Formula, Symmetry, System, Functional, Remark, Result
Ru₉WTa₂, "P4/mmm, #123", "neutral Vac(Ru) (site 1 of 4), relative to the pure elements, supercell of 48 atoms", r2SCAN+SOC, doubtful: it includes the strain energy of another functional's geometry, defect formation energy 2.49 eV
AuGeAs₂, "I4̄2d, #122", "neutral Vac(Au), calculated in a cell of 32 atoms", BLYP, -, density of states within about 0.4 eV of the Fermi level 0.459 states/eV per atom